DFT results

crystal; space group; system; method; remark; surface energy [J/m2]
tetragonal Ta2La2SrN6(101) surface; I4/mmm; -; r2SCAN; -; 1.17
Rb2Ba6Sb5HO; I4/mcm; (001) surface; r2SCAN; may be polar; 0.42